1. diffusion of the N self-interstitial along the Σ13 (31-40) twin boundary in WC-type TaN: r2SCAN (remark: not checked against measurements) defect formation energy at the boundary minus that of the same defect in bulk TaN -5.19 eV